{"compound": "Cu2GaAlSe4", "space_group": "I-4", "method": "r2SCAN + SOC", "remark": "The undoped crystal's own electrons and holes change the coefficient by 10 μV/K or more up to 10¹⁸ per cm³ at 900 K, and the second set's often at heavier doping and lower temperature too. Those values hang on the gap, and on giving electrons and holes the same relaxation time. r2SCAN usually makes a gap too narrow. HSE06 gives these bands a gap of 1.73 eV", "σ_a/τ (undoped, 600 K) [×10¹⁸ per Ω m s]": 0.00035, "σ_a/τ (undoped, 900 K) [×10¹⁸ per Ω m s]": 0.016, "intrinsic σ/τ along c at 600 K [×10¹⁸ per Ω m s]": 0.00036, "intrinsic σ/τ along c at 900 K [×10¹⁸ per Ω m s]": 0.017}
{"compound": "monoclinic HgAg2SiSe2S2", "space_group": "C2, no. 5", "method": "r2SCAN + SOC", "remark": "The undoped crystal's own electrons and holes change the coefficient by 10 μV/K or more up to 10¹⁸ per cm³ at 600 K and up to 10¹⁹ at 900 K, and the second set's often at heavier doping and lower temperature too. Those values, of which some even have their sign reversed, hang on the gap, and on giving electrons and holes the same relaxation time. r2SCAN usually makes a gap too narrow. HSE06 gives these bands a gap of 1.25 eV", "ratio of electrical conductivity to relaxation time along the highest-conductivity axis at 600 K without doping [×10¹⁸ per Ω m s]": 0.014, "ratio of electrical conductivity to relaxation time along the highest-conductivity axis at 900 K without doping [×10¹⁸ per Ω m s]": 0.19, "intrinsic conductivity per relaxation time σ/τ at 600 K along the second most conductive axis [×10¹⁸ per Ω m s]": 0.013, "intrinsic conductivity per relaxation time σ/τ at 900 K along the second most conductive axis [×10¹⁸ per Ω m s]": 0.19, "smallest eigenvalue of the σ/τ tensor at zero doping and 600 K [×10¹⁸ per Ω m s]": 0.0080, "smallest eigenvalue of the σ/τ tensor at zero doping and 900 K [×10¹⁸ per Ω m s]": 0.11}
{"compound": "triclinic Y4CoCr3O12 (yttrium cobalt chromium oxide)", "space_group": "P-1, no. 2", "system": "at T = 300 K", "method": "r2SCAN+U", "phonon frequency below which 50% of the heat is carried [cm^-1]": 79, "phonon frequency below which 90% of the heat is carried [cm^-1]": 229}
{"compound": "Li(O2)4", "space_group": "P2/m", "method": "r2SCAN+rVV10", "average phonon frequency [cm^-1]": 370, "Debye temperature θ_D from the average phonon frequency [K]": 709, "width of the widest forbidden frequency range between phonon bands [cm^-1]": 840, "phonon zero-point energy E_ZP [meV/atom]": 68.8, "c_v at 298 K [kJ/(kg K)]": 1.32}
{"compound": "Ba3IrO7", "space_group": "P4/mbm", "method": "HSE06", "high-frequency dielectric constant ε_∞": 8.31, "index of refraction": 2.88, "n_max − n_min": 0.168, "sub-bandgap reflectance": 0.235, "α_e [Å³ per formula unit]": 29.4}
{"compound": "monoclinic Au2InGaO6 (gold indium gallium oxide)", "space_group": "C2/c, no. 15", "method": "r²SCAN", "rms atomic displacement of gold per Cartesian direction at 298 K [Å]": 0.061, "rms atomic displacement of indium per Cartesian direction at 298 K [Å]": 0.086, "rms atomic displacement of gallium per Cartesian direction at 298 K [Å]": 0.071, "rms atomic displacement of oxygen per Cartesian direction at 298 K [Å]": 0.088}
{"compound": "orthorhombic Ba2TmInSe5 (barium thulium indium selenide)", "space_group": "Cmc2_1, no. 36", "method": "r2SCAN+rVV10 and r2SCAN", "Fröhlich α (electrons)": 1.15, "binding energy of the electron polaron [meV]": 25, "polaron effective mass m*_p (electron) [m_e]": 0.31, "α_h": 2.14, "hole polaron binding energy [meV]": 47, "effective mass of the hole polaron [m_e]": 1.4}
{"compound": "tetragonal La5Cu5O13 (lanthanum copper oxide)", "space_group": "P4/m, no. 83", "method": "r²SCAN", "remark": "has imaginary modes", "lowest phonon frequency ω_min (imaginary shown as negative) [cm^-1]": -85}
{"compound": "corundum-type Lu2S3", "system": "at T = 300 K", "method": "r²SCAN", "third-order anharmonic force in classically sampled thermal configurations as a percent of the harmonic force": 18, "percent of heat-carrying phonon scattering due to four-phonon processes": 6, "coherence contribution to lattice thermal conductivity in percent": 2}
{"compound": "rhombohedral Cu2O3 (copper oxide)", "space_group": "R-3c, no. 167", "system": "at T = 300 K", "method": "r²SCAN", "κ_L,a [W/(m·K)]": 27, "lattice thermal conductivity along [010] [W/(m·K)]": 27, "κ_L,c [W/(m·K)]": 31}
{"compound": "InSbSe", "space_group": "Pm", "system": "electrons", "method": "r2SCAN + SOC", "maximum PF/τ at room temperature [×10¹⁰ W/(m K² s)]": 8.6, "maximum PF/τ at 600 K [×10¹⁰ W/(m K² s)]": 28, "maximum PF/τ at 900 K [×10¹⁰ W/(m K² s)]": 50}
{"compound": "cubic intermetallic CsRb2Bi", "space_group": "Fm-3m, no. 225", "method": "r2SCAN+rVV10", "avg. on-site spring constant k of Cs [N/m]": 15, "avg. on-site spring constant k of Rb [N/m]": 24, "avg. on-site spring constant k of Bi [N/m]": 31}
{"compound": "orthorhombic PtGeSe", "space_group": "Pca2_1, no. 29", "system": "n-type carriers", "method": "r2SCAN + SOC", "remark": "The undoped crystal's own electrons and holes change the coefficient by 10 μV/K or more up to 10¹⁸ per cm³ at 600 K and up to 10¹⁹ at 900 K, and the second set's often at heavier doping and lower temperature too. Those values hang on the gap, and on giving electrons and holes the same relaxation time. r2SCAN usually makes a gap too narrow. HSE06 gives these bands a gap of 0.86 eV", "S at carrier concentration 1e+18 cm⁻³ and T = 300 K [μV/K]": -363, "S at carrier concentration 1e+19 cm⁻³ and T = 300 K [μV/K]": -189, "S at carrier concentration 1e+20 cm⁻³ and T = 300 K [μV/K]": -70, "S at carrier concentration 1e+21 cm⁻³ and T = 300 K [μV/K]": -34}
{"compound": "tetragonal SrMgBiF (strontium magnesium bismuth fluoride)", "space_group": "P4/nmm, no. 129", "system": "n-type carriers", "method": "HSE06 + SOC", "(S²σ/τ)_max at room temperature subject to abs(S) ≥ 100 μV/K [×10¹⁰ W/(m K² s)]": 2.9, "(S²σ/τ)_max at T = 600 K subject to abs(S) ≥ 100 μV/K [×10¹⁰ W/(m K² s)]": 19}
{"compound": "monoclinic HfSnS4 (hafnium tin sulfide)", "space_group": "P2/m, no. 10", "system": "at T = 600 K", "method": "r2SCAN+rVV10", "frequency at 50% cumulative lattice thermal conductivity for 100 nm grains [cm^-1]": 55, "frequency at 90% cumulative lattice thermal conductivity for 100 nm grains [cm^-1]": 129}
{"compound": "cubic intermetallic BaLaRh4", "space_group": "F-43m, no. 216", "method": "r²SCAN", "bulk resistivity at room temperature [μΩ·cm]": 37.0}